| Compound | Case | Method | Remark | Result |
|---|---|---|---|---|
| polar Pca2_1 Hf0.5Zr0.5O2(001) slab between the Ta faces of two TaN(111) electrodes shorted together | 8 cation planes thick, ordered alloy, rock-salt TaN strained to fit the film, abrupt single-domain model, polarization counted from cubic fluorite, with 1/2 F added for each outermost cation at its top interface, polarized toward the top interface, at the interface that the polarization points toward | r2SCAN+rVV10 | not checked against measurements; an electrode reconstructed; the film reconstructed here | areal density of contacts from the film's O to the electrode's Ta 11.4 per nm²; shortest length of contacts from the film's O to the electrode's Ta 1.98 Å; mean length of contacts from the film's O to the electrode's Ta 2.08 Å; areal density of contacts from the film's F to the electrode's Ta 3.8 per nm²; shortest length of contacts from the film's F to the electrode's Ta 2.26 Å; mean length of contacts from the film's F to the electrode's Ta 2.32 Å |
| ferroelectric o-phase (Pca21) Hf0.5Zr0.5O2 (111) layer between two grounded Ru (0001) contacts | 6 cation planes thick, ordered alloy, hcp Ru strained to fit the film, abrupt single-domain model, polarization counted from cubic fluorite, with Ta in place of the metal of the electrode's first plane at its top interface, polarized toward the top interface, at the interface that the polarization points toward | r2SCAN+rVV10 | not checked against measurements; the film became distorted at an interface | areal density of contacts from the film's O to the electrode's Ta 17.7 per nm²; shortest length of contacts from the film's O to the electrode's Ta 2.11 Å; mean length of contacts from the film's O to the electrode's Ta 2.27 Å; areal density of contacts from the film's Zr to the electrode's Ta 22.1 per nm²; shortest length of contacts from the film's Zr to the electrode's Ta 2.94 Å; mean length of contacts from the film's Zr to the electrode's Ta 3.46 Å |